Calculated properties

The F–Cl complex (F_O–Cl_O) in m-ZrO2 (charge -1, spin 1/2, on the O site with 3 Zr at a mean 2.09 Å and the O site with 3 Zr at a mean 2.09 Å, about C1 symmetry, nucleus: F with 3 Zr at 2.16 to 2.35 Å, part of the defect, 4.63 Å from the atom with the most spin) was studied in PBEsol on HSE06 geometries (remark: this charge is never the stable one), where its net spin on the atom (in its Voronoi cell) equals 0.002 electrons.

Within HSE06, the Si–Nb complex (Si_Hf–Nb_Hf) in m-HfO2 (charge -1, spin 1, about C1 symmetry, nucleus: Si with 5 O at 1.69 to 1.86 Å, part of the defect, 3.26 Å from the atom with the most spin) is found to have a net spin on the atom (in its Voronoi cell) of 0.019 electrons, a net s spin on the atom (in its PAW sphere) of 0.009 electrons and a net p spin on the atom (in its PAW sphere) of 0.006 electrons.

Interstitial Rh in 4H-SiC (space group P63mc) (4H polytype, charge +2, spin 1/2, about Cs symmetry, nucleus: Si with 4 C at 1.87 to 1.89 Å, 3.74 Å from the atom with the most spin) was studied in DD-PBE0 on HSE06 geometries, where its net spin on the atom (in its Voronoi cell) equals 0.017 electrons.